Calculated properties

When CaGeCS (space group Pmm2) is calculated with PET-MAD-S 1.6 (machine-learned potential), the lowest optical-branch frequency at the BZ center (negative for an imaginary mode) is 88.12 cm^-1.

When cubic perovskite KTaO3 (biaxial ε∥ = +0.8%, (001) plane) is calculated with DFT-PBEsol, the lowest optical-branch frequency at the BZ center (negative for an imaginary mode) is -80.87 cm^-1, the mean electronic dielectric constant ε∞ is 5.583, the mean long-wavelength refractive index is 2.363 and the linear birefringence (e-ray index minus o-ray index) is -0.006. Measurements on unstrained KTaO3 (Pm-3m) find an electronic permittivity of 4.592 and a refractive index of 2.14 (single crystal, long-wavelength electronic limit n_inf, extrapolated).

When Sn2Pb5Si (space group P3m1) is calculated with PET-OMat-S (machine-learned potential), the lowest optical-branch frequency at the BZ center (negative for an imaginary mode) is 12.09 cm^-1.

We ran PET-OMat-S (machine-learned potential) on O3-type NaCrS2 and found that its lowest optical-branch frequency at the BZ center (negative for an imaginary mode) is 133.7 cm^-1.

We ran PET-MAD-S 1.6 (machine-learned potential) on Pb2SbBr (space group P3m1) and found that its lowest optical-branch frequency at the BZ center (negative for an imaginary mode) is 44.84 cm^-1.

We ran DFT (LDA) on otavite (CdCO3) and found that its lowest optical-branch frequency at the BZ center (negative for an imaginary mode) is 81.74 cm^-1.

We ran PET-OMat-S (machine-learned potential) on RuFe3Si4 (space group R3) and found that its lowest optical-branch frequency at the BZ center (negative for an imaginary mode) is 183.2 cm^-1.

When wurtzite GaN (+2% equibiaxial strain in (0001), other strain components zero) is calculated with DFT-r2SCAN, the lowest optical-branch frequency at the BZ center (negative for an imaginary mode) is 144.3 cm^-1.

When zinc-blende ZnTe (biaxial ε∥ = +1.2%, (001) plane) is calculated with Stillinger-Weber (force field), the lowest optical-branch frequency at the BZ center (negative for an imaginary mode) is 275.8 cm^-1.

When ordered Mg0.5Zn0.5O (space group P-4m2) (biaxial ε∥ = -2%, (001) plane) is calculated with DFT-PBE, the lowest optical-branch frequency at the BZ center (negative for an imaginary mode) is 170.3 cm^-1 and the mean electronic dielectric constant ε∞ is 3.746.

We ran PET-OMat-S (machine-learned potential) on CrNbO4 (space group Cmmm) and found that its lowest optical-branch frequency at the BZ center (negative for an imaginary mode) is -143.4 cm^-1.

When SiGe7 (space group P3m1) (-4.5% uniaxial strain along [0001]) is calculated with DFT-PBEsol, the lowest optical-branch frequency at the BZ center (negative for an imaginary mode) is 44.61 cm^-1.

When ordered Si0.5Ge0.5 (space group P-3m1) (+4.5% equibiaxial strain in (0001), other strain components zero) is calculated with GFN1-xTB (tight binding), the lowest optical-branch frequency at the BZ center (negative for an imaginary mode) is 41.61 cm^-1.

We ran DFT-PBE on a two-dimensional crystal of In2Te3 and found that its lowest optical-branch frequency at the BZ center (negative for an imaginary mode) is -61.14 cm^-1.

When α-quartz GeO2 (space group P3221) (pressurized to 1.5 GPa) is calculated with rigid-ion Morse (force field), the lowest optical-branch frequency at the BZ center (negative for an imaginary mode) is 137.8 cm^-1.

When CSi3O8 (space group Cmmm) is calculated with DFT-PBE, the lowest optical-branch frequency at the BZ center (negative for an imaginary mode) is -651.7 cm^-1 and the mean electronic dielectric constant ε∞ is 4.336.